DFT results

formula	space group	system	method	remark	result
amorphous SiO2 with 4.1 OH per nm²	-	reaction Ru(dmbd)(CO)3 → Ru(dmbd)(CO)2* + CO (Ru(dmbd)(CO)3 = tricarbonyl(2,3-dimethylbutadiene)ruthenium) at a full inhibitor layer of butylphosphonic acid (bound by BuPO3H2 + OH* → PC4H10O3* + H2O; 3.4 per nm²), less one molecule per cell,, 1.45 nm² cell	HSE06-D3(BJ)//r2SCAN+rVV10	not checked against measurements; from a constrained structure, not a true saddle; one patch of a glass that a learned potential made; the constraint may raise the top; the slab has a lower form; the true top may be higher	transition-state energy relative to the separated reactants 2.09 eV; activation barrier relative to the adsorbed state 2.94 eV
InGaZnO4	P2/m	pair made of lithium substituting for zinc and silicon substituting for gallium, Ga and Zn ordered in rows, charge +1, spin 1/2, about C1 symmetry, nucleus: Li with 4 O at 1.92 to 2.11 Å, part of the defect, 2.02 Å from the atom with the most spin	PBEsol on HSE06 geometries	-	contact hyperfine coupling to the lithium-7 nucleus -1.96 MHz; dipolar HFCC A_dip of ⁷Li (A∥ = A_iso + 2A_dip) 1.59 MHz; CQ(⁷Li) 0.10 MHz; spin density integrated over the atom's Voronoi cell -0.004 electrons
loss of one H atom from adsorbed CHNH to the Ru(10-11) surface, leaving HCN* and H*	-	-	rev-vdW-DF2	-	stretched N-H bond length in the TS geometry (bond breaking) 1.49 Å; imaginary frequency of the transition state (magnitude, rigid slab) 1162 cm^-1; net adsorbate charge at the transition state from Bader analysis -0.69 e; zero-point vibrational energy correction to the forward reaction barrier -0.20 eV
gas-phase reaction SiF3(NMe2) → SiF3 + NMe2	-	-	ωB97M-V//PBE0-D3(BJ)	not checked against measurements	bond dissociation enthalpy, ΔH_298 446.7 kJ mol⁻¹; ΔrG (298 K, 1 bar) 392 kJ mol⁻¹; ΔrG (500 K, 1 bar) 355 kJ mol⁻¹; ΔrG (700 K, 1 bar) 318 kJ mol⁻¹
Si	-	pair made of substitutional boron and a carbon interstitial, charge 0, spin 1/2, about C2v symmetry, nucleus: Si with 1 B at 2.04 Å and 3 Si at 2.34 to 2.39 Å, 2.97 Å from the atom with the most spin, mean of 2 alike	r2SCAN on HSE06 geometries	-	spin density integrated over the atom's Voronoi cell 0.060 electrons
uncovered (110) face of molybdenum	-	surface Mo atom (bonded to H and 10 Mo; level with the adsorbate-free surface's top heavy atom; one of 3 alike) beside reacted HCl (split into Cl (on Mo) and H (on Mo)), coverage 0.89 per nm²	PBEsol ΔSCF on r2SCAN+rVV10 geometries	other products may be lower	Mo 3d5/2 XPS peak position on a Fermi-referenced binding-energy scale calibrated with one measured line 227.72 eV; binding energy offset of the molybdenum 3d5/2 photoemission peak from the substrate's own peak -0.17 eV
AlN	-	phosphorus substituting for aluminum, charge -3, spin 1/2, about C1 symmetry, nucleus: Al with 4 N at 1.86 to 1.92 Å and 1 P at 2.55 Å, 2.55 Å from the atom with the most spin	HSE06	this charge is never the stable one; rough, as it's sensitive to the k-mesh; the isotropic part lacks core polarization	aluminum-27 A-tensor principal value closest to zero -5.10 MHz; intermediate-magnitude principal component of A(²⁷Al) -8.22 MHz; aluminum-27 A-tensor principal value with the largest magnitude -9.18 MHz
bare anatase TiO2(101)	-	etch step *Ti + *OH + HF(g) → *Ti-F + H2O(g) (HF turning OH into H2O; once the site has reacted with 1 HF), 1.16 nm² cell	transition-state theory on HSE06-D3(BJ)//r2SCAN+rVV10	not checked against measurements; the barrier may be largely the molecule's release from another site; the products lie above the transition state	log10 of the reaction rate per free site (s⁻¹) from the gas at 1 Torr and 600 °C 4.2; log10 of the surface reaction rate constant in s⁻¹ at 25 °C, from the adsorbed state 7.0; log10 of the surface reaction rate constant in s⁻¹ at 250 °C, from the adsorbed state 9.6; log10 of the surface reaction rate constant in s⁻¹ at 600 °C, from the adsorbed state 11.0